formula & space group & case & method & remark & result \\
\hline
Fe3Si2 & R-3m & -1.5% biaxial strain in the (0001) plane & r²SCAN & doubtful & energy relative to the unstrained cell 8.322 meV/atom; mean in-plane stress, positive in tension -6.875 GPa \\
Ca$_{3}$OSi & Imma, No. 74 & biaxial ε$_{∥}$ = -3%, (010) plane & GAM & - & energy relative to the unstrained cell 18.07 meV/atom; mean in-plane stress, positive in tension -4.657 GPa \\
AgBiCu$_{2}$F$_{8}$ & I-4, No. 82 & uniaxial strain ∥ [110]: -2.4% & r²SCAN & - & energy relative to the unstrained cell 2.677 meV/atom; uniaxial stress, positive in tension -2.444 GPa \\
AuIn2 & Fm-3m & +5.4% shear strain between [001] and [110] & GGA-PBEsol & doubtful & energy relative to the unstrained cell 4.386 meV/atom \\
tetragonal calcium titanate perovskite & - & uniaxial strain ∥ [100]: +1.6% & GGA-PBEsol & - & energy relative to the unstrained cell 1.959 meV/atom; uniaxial stress, positive in tension 3.783 GPa \\
Pb$_{4}$STe$_{3}$ & R-3m, No. 166 & biaxial ε$_{∥}$ = +1.5%, (0001) plane & GFN1-xTB (tight binding) & - & energy relative to the unstrained cell 3.128 meV/atom; mean in-plane stress, positive in tension 1.185 GPa \\
Sr3HfTiO7 & I4mm & +2.25% biaxial strain in the (110) plane & r²SCAN & - & energy relative to the unstrained cell 11.71 meV/atom; mean in-plane stress, positive in tension 5.992 GPa \\
Zr2TiPd2Ni2As4 & Pm & -3% biaxial strain in the (001) plane & PET-OMat-S+D3(BJ) (machine-learned potential) & - & energy relative to the unstrained cell 23.71 meV/atom; mean in-plane stress, positive in tension -8.126 GPa \\
Mn6FeInO2 & Fm-3m & -3.6% biaxial strain in the (001) plane, other dimensions held & SevenNet-0 (machine-learned potential) & - & energy relative to the unstrained cell 37.50 meV/atom; mean in-plane stress, positive in tension -10.62 GPa \\
C$_{3}$H$_{9}$ClSi & P2$_{1}$/m, No. 11 & biaxial ε$_{∥}$ = +3%, (100) plane & rVV10 & - & energy relative to the unstrained cell 0.950 meV/atom; mean in-plane stress, positive in tension 0.430 GPa \\
Ta4InGa & C2/m & +2% biaxial strain in the (001) plane, other dimensions held & CHGNet 0.3.0 (machine-learned potential) & doubtful: it relaxed to a cell whose proportions differ from the given one's by over 8% & energy relative to the unstrained cell 14.93 meV/atom; mean in-plane stress, positive in tension 6.291 GPa \\
Cd$_{2}$O$_{8}$Zr$_{3}$ & C2/m, No. 12 & biaxial ε$_{∥}$ = +1.5%, (010) plane & GGA-PBEsol & - & energy relative to the unstrained cell 3.884 meV/atom; mean in-plane stress, positive in tension 3.168 GPa \\
PbSi6CGe6 & Cm & -0.5% biaxial strain in the (001) plane & BEEF-vdW & - & energy relative to the unstrained cell 0.566 meV/atom; mean in-plane stress, positive in tension -0.813 GPa \\
S$_{4}$Se$_{4}$TiZr$_{3}$ & P3m1, No. 156 & uniaxial strain ∥ [1-100]: +0.5% & rev-vdW-DF2 & - & energy relative to the unstrained cell 0.177 meV/atom; uniaxial stress, positive in tension 0.577 GPa \\
BeHg$_{4}$Se$_{5}$ & I-4, No. 82 & biaxial ε$_{∥}$ = -0.8%, (100) plane & PET-OMat-S (machine-learned potential) & - & energy relative to the unstrained cell 0.615 meV/atom; mean in-plane stress, positive in tension -0.458 GPa \\
CuAu-ordered GaInP$_{2}$ & P-4m2, No. 115 & biaxial ε$_{∥}$ = +1.2%, (001) plane & CHGNet 0.3.0 (machine-learned potential) & - & energy relative to the unstrained cell 0.876 meV/atom; mean in-plane stress, positive in tension 0.499 GPa \\